compound & symmetry & system & functional & remark & highest potential energy of any trajectory frame, referenced to the ideal crystal [eV] \\
\hline
gallium nitride (GaN) & P6_3mc, hexagonal & recoil event initiated on the gallium sublattice, wz structure, 4 N nearest neighbours, 192 atoms at 0 K, kick direction [-0.7 1 -0.3 0.12], angular offset 50° from a neighbour bond, impact parameter 0.8 Å relative to the Ga atom 3.1 Å along the path, one simulation with 35.7 eV kinetic energy given to the PKA & RPBE on r2SCAN geometries & not checked against measurements & 26.24 \\
BN & F-43m, cubic & recoil event initiated on the nitrogen sublattice, 184-atom simulation box at 0 K, individual trajectory at recoil energy 56.3 eV, 4 bonded B neighbours, impulse along [0.32 -0.48 1] at 26° to the direction towards one of them, N atom 4.4 Å forward along the recoil axis and 0.6 Å off it & HSE06 on r2SCAN geometries & not checked against measurements & 47.16 \\
indium gallium zinc oxide (InGaZnO4) & - & recoil event initiated on the oxygen sublattice, layered, Ga/Zn-ordered structure, axes b < a < c, bonded to 3 In and 1 Zn, 182-atom cell at 0 K, kicked along [-0.74 1 -0.52], 51° from pointing at a bonded neighbour, on a line that passes 0.7 Å from the Ga atom 3.8 Å ahead, one trajectory after a recoil of 17.2 eV & HSE06 on r2SCAN geometries & not checked against measurements; may be off, as a trajectory didn't conserve energy well; may depend on the k-points and the cell's size & 12.71 \\